| crystal | case | method | Ru-Ru bond length (min) [Å] | longest Ru-Ru bond distance [Å] | shortest Ru–C_ads bond distance [Å] | longest Ru–C bond length to the adsorbate [Å] |
|---|---|---|---|---|---|---|
| clean Ru(0001) surface | surface Ru atom (bonded to 9 Ru, and to 2 C of the adsorbate; level with the adsorbate-free surface's top heavy atom) beside intact adsorbed benzotriazole, adsorbed at a surface density of 0.99 × 10¹⁴ per cm² | r2SCAN+rVV10 | 2.59 | 2.73 | 2.25 | 2.32 |